Simulation summary

r2SCAN+rVV10 run on KOsBr6 [R-3m] finished: ab-plane effective electron mass = 3.9 mₑ, electron effective mass me* along the c direction = 4.7 mₑ
r2SCAN+rVV10 run on C6S4I4 [P-1] finished: effective mass of electrons at an angle of 5° to the normal of the (100) plane = 2.7 mₑ, electron effective mass along an axis tilted 13 degrees from [01−1] = 3.8 mₑ, electron effective mass along an axis tilted 24 degrees from [011] = 11 mₑ
DFT (r2SCAN) run on Li4PmDy3Se8 [R-3m] finished: ab-plane effective electron mass = 0.45 mₑ, electron effective mass me* along the c direction = 0.59 mₑ
r2SCAN+U run on MnV(P2O7)2 [P1] finished: electron m* (∥ a) = 1.3 mₑ, conduction-band effective mass at 7° from the normal to the (001) plane = 45 mₑ